Calculations on BiInRb2BrCl5 [P1] with HSE yield a mean distance from Br to its nearest neighbour of 2.898 Å.

With GGA-PBEsol, we obtain for KBr2 [C2/m] a mean distance from Br to its nearest neighbour of 2.742 Å.

With HSE, we obtain for K2CdBr3Cl [Cm] a mean distance from Br to its nearest neighbour of 2.817 Å and a mean distance from Cl to its nearest neighbour of 2.549 Å.

With r²SCAN+rVV10, we obtain for CaPb2BrCl5 [Cm] a mean distance from Br to its nearest neighbour of 2.931 Å and a mean distance from Cl to its nearest neighbour of 2.771 Å.

Calculations on Sc3BrCl2I6 [Cm] with r²SCAN+D3(BJ) yield a mean distance from Br to its nearest neighbour of 2.419 Å and a mean distance from Cl to its nearest neighbour of 2.270 Å.